Computed values

DFT-HSE06 predicts that Na8Li(CN2)3(N3)3 (R3m, rhombohedral) has a computed minimum vertical gap between the valence and conduction bands of 4.17 eV.

r2SCAN+rVV10 predicts that the (001) surface of Cd2ZnBe7Te10 (P-4m2) has an E_surf of 0.55 J/m2.

an independent-particle absorption spectrum (r2SCAN+rVV10, shifted to HSE06's gap) predicts that Ba6Y17InO32 (Pm, monoclinic) has a computed energy of the absorption threshold above the fundamental gap of 0.83 eV, an optical birefringence at 589 nm of 0.047 and a refractive index at 589 nm of 2.06.

DFT-HSE06 gives Zn2BeO3 (Imm2, orthorhombic) a highest principal lattice thermal conductivity at 300 K from the Peierls–Boltzmann equation with the HSE06 hybrid functional of 23.38 W m⁻¹ K⁻¹.

DFT-r2SCAN predicts that BaMgZn4 (P6/mmm) (spin-orbit: if heavy) has an ω_log (r2SCAN, with any SOC correction) of 10.4 meV, a clean-limit London penetration depth (r2SCAN, with any spin-orbit correction) of 46 nm, an intrinsic coherence length ξ_0 (r²SCAN, SOC-corrected where applicable) of 1567 nm, a λ⟨ω²⟩ (r2SCAN, with any SOC correction) of 78 meV² and a clean-limit depairing current density of 3 MA/cm².

r2SCAN+U gives MgNiO2 (P4/nmm, tetragonal) a computed minimum vertical gap between the valence and conduction bands of 3.97 eV.

DFT-r2SCAN predicts that CaP2N4 (P21, monoclinic) has a formation energy per atom of -1.04 eV per atom.

phonons at Γ and the response to a field (r2SCAN+rVV10) predicts that Cd2SbAs (Pca21, orthorhombic) (temperature: 600, carriers: electrons, doping: 19) has a static dielectric constant ε_s (AMSET input) of 29.1 and a ħω_po of 11 meV.

DFT-r2SCAN gives the (20-23) surface plane of ZrTa3NbN6 (P6322, hexagonal) an E_surf of 2.41 J/m2.

DFT-PBEsol gives Ta2V3Al (P63/mmc, hexagonal) a formation energy per atom of -0.16 eV per atom.

DFT-HSE06 predicts that TlScTe2 (R-3m, rhombohedral) has a computed minimum vertical gap between the valence and conduction bands of 1.09 eV and a computed SOC-corrected band gap of 0.38 eV.

rev-vdW-DF2 gives Tl2MgTe2 (R-3m, rhombohedral) a crystallographic density D_x of 7.08 g/cc, a ΔE vs. competing phases of 52 meV atom⁻¹ and a density of states at the Fermi level of 0.07 per eV per atom.

r2SCAN+rVV10 predicts that NaCa2Y2AsS4 (C2/m, monoclinic) has a formation energy per atom of -2.19 eV per atom.

DFT-r2SCAN predicts that the (100) surface plane of Ga2Al3O8 (C2/m, monoclinic) has an electron work function of 6.89 eV.

evGW0 gives Be2GeSiP4 (Pc, monoclinic) a computed electronic band gap of 2.13 eV.

DFT-PBEsol predicts that Ti3Re6Al (Amm2, orthorhombic) has a bulk modulus B of 261 GPa.